Calculations on NbWMn2 (space group Fm-3m) with MACE-MPA-0 (machine-learned potential) yield a formation enthalpy of -0.1 eV atom⁻¹.
Calculations on TiTaFeRh (space group F-43m) with DFT-r2SCAN yield a formation enthalpy of -0.3 eV atom⁻¹.
Calculations on ordered Ga0.5Al2.5BN4 (space group No. 156) with PET-OMat-S (machine-learned potential) yield a formation enthalpy of -1.0 eV atom⁻¹.
With DFT-r2SCAN, we obtain for LaFe3Ge2 (space group No. 194) (spins ferromagnetic) a formation enthalpy of -0.4 eV atom⁻¹.
With DFT-HSE06, we obtain for TlGeP (space group No. 156) (remark: doubtful: it includes the strain energy of another functional's geometry) a formation enthalpy of 0.1 eV atom⁻¹.
Calculations on Pd2Co3Ni2 (space group No. 160) with DFT-r2SCAN yield a formation enthalpy of 0.1 eV atom⁻¹.
With DFT (LDA), we obtain for Cs2NiF4 (space group I4/mmm) (remark: doubtful: it includes the strain energy of another functional's geometry) a formation enthalpy of -2.5 eV atom⁻¹.
Calculations on Rh5Ni (space group No. 65) with DFT-r2SCAN yield a formation enthalpy of 0.0 eV atom⁻¹.
Calculations on In2GeF4 (space group No. 139) with r2SCAN+rVV10 yield a formation enthalpy of -1.9 eV atom⁻¹.
Calculations on spinel MgV2O4 (space group No. 227) with DFT-PBEsol (remark: not the ground state) yield a formation enthalpy of -2.5 eV atom⁻¹.
With PET-OMAD-S (machine-learned potential), we obtain for MgPd6Al (space group No. 123) a formation enthalpy of -0.5 eV atom⁻¹.
With DFT-r2SCAN, we obtain for Ti3MoC4 (space group No. 166) a formation enthalpy of -0.8 eV atom⁻¹.
Calculations on CdZnTe2 (space group Pna21) with DFT-PBEsol yield a formation enthalpy of -0.4 eV atom⁻¹.
Calculations on BeCdSnGeP4 (space group I-4) with DFT-HSE06 yield a formation enthalpy of -0.2 eV atom⁻¹.
With DFT (LDA), we obtain for Sc2TiN3 (space group No. 164) (remark: doubtful: it includes the strain energy of another functional's geometry) a formation enthalpy of -2.5 eV atom⁻¹.
Calculations on RbSc2TlSe4 (space group No. 187) with DFT-r2SCAN yield a formation enthalpy of -1.7 eV atom⁻¹.
With DFT (LDA), we obtain for Mn2Au4Ag3 (space group C2/m) (remark: doubtful: it includes the strain energy of another functional's geometry) a formation enthalpy of 0.1 eV atom⁻¹.
With DFT-r2SCAN, we obtain for Sb2CrO2S3 (space group No. 139) (spins ferromagnetic) (remark: doubtful: it includes the strain energy of another functional's geometry) a formation enthalpy of -0.8 eV atom⁻¹.
With DFT-PBEsol, we obtain for IrAuCd2In2 (space group No. 123) a formation enthalpy of -0.1 eV atom⁻¹.
With DFT-PBEsol, we obtain for Cs4F3Br (space group No. 47) a formation enthalpy of -2.4 eV atom⁻¹.
Calculations on Ta4AlGe (space group No. 97) with DFT-r2SCAN yield a formation enthalpy of -0.3 eV atom⁻¹.
With DFT-r2SCAN, we obtain for ordered Fe5Al0.5Ga2.5 (space group No. 71) (remark: doubtful: it relaxed to a cell whose proportions differ from the given one's by over 8%) a formation enthalpy of -0.1 eV atom⁻¹.
With DFT-HSE06, we obtain for ordered Hf2.5Ti1.5Mo3 (space group No. 6) (remark: doubtful: it includes the strain energy of another functional's geometry) a formation enthalpy of 0.1 eV atom⁻¹.
Calculations on ordered NbRhAs0.75P0.25 (space group No. 6) with DFT-r2SCAN yield a formation enthalpy of -0.7 eV atom⁻¹.
Calculations on Ir3Ag4Cu (space group No. 10) with DFT-PBEsol yield a formation enthalpy of 0.4 eV atom⁻¹.
With DFT-HSE06, we obtain for PtPd4Cu3 (space group No. 47) a formation enthalpy of -0.1 eV atom⁻¹.
Calculations on Ti2Ru6C (space group No. 225) with DFT-r2SCAN yield a formation enthalpy of -0.3 eV atom⁻¹.
Calculations on CaPdNi (space group Imma) with DFT-r2SCAN (remark: doubtful: it includes the strain energy of another functional's geometry) yield a formation enthalpy of -0.4 eV atom⁻¹.
With PET-OMAD-S (machine-learned potential), we obtain for VWSi2C4 (space group No. 156) a formation enthalpy of 0.1 eV atom⁻¹.
With OFR2, we obtain for Sc6BC (space group No. 10) (remark: doubtful: it includes the strain energy of another functional's geometry) a formation enthalpy of -0.2 eV atom⁻¹.
Calculations on FeCoPt5 (space group No. 160) with DFT-PBEsol yield a formation enthalpy of -0.1 eV atom⁻¹.
With r2SCAN-L, we obtain for CaYCu2Ga (space group No. 44) (remark: doubtful: it includes the strain energy of another functional's geometry) a formation enthalpy of -0.3 eV atom⁻¹.